Calculated properties

We ran HSE03 on Lu8AsP3Sb4 in I4/mmm and found that its DOS near E$_{F}$ (about ±0.4 eV) is 0.092 states/eV per atom.